r²SCAN gives MgCdSnS$_3$ (space group No. 8) a calculated electronic band gap of 0.93 eV.
GGA-PBEsol predicts that CdHg$_2$Zn$_2$Te$_5$ (space group No. 119) has a calculated electronic band gap of 0.15 eV.